r2SCAN meta-GGA run on 2H-Si₀.₅Ge₀.₅(112̄0) slab, film thickness: 5.9 Å, termination: H finished: conduction band minimum below the vacuum level = 2.76 eV
PBE+D2 run on α-ZrNBr, 2D slab, 1L finished: conduction band minimum below the vacuum level = 4.56 eV
DFT (PBEsol) run on TiAg₂BaSe₄(001) slab (I222), thickness t = 8.4 Å finished: conduction band minimum below the vacuum level = 4.36 eV
PW91 run on Sc₂O₃(100) slab (C2/m), thickness t = 22.6 Å finished: conduction band minimum below the vacuum level = 2.77 eV
DFT (PBEsol) run on SnGeSb₂Te₅(010) slab (Cm), thickness t = 12.4 Å finished: conduction band minimum below the vacuum level = 3.90 eV
DFT (PBE) run on AgBaAs(112̄0) slab (P6₃/mmc), thickness t = 9.0 Å finished: conduction band minimum below the vacuum level = 2.91 eV
HSE06@PBE run on ZrCaS₃(010) slab (Pnma), thickness t = 3.7 Å finished: conduction band minimum below the vacuum level = 3.44 eV
HSE06 hybrid DFT run on ordered Sc₀.₅Al₀.₅N(010) slab (Pmmn), thickness t = 4.4 Å finished: conduction band minimum below the vacuum level = 1.72 eV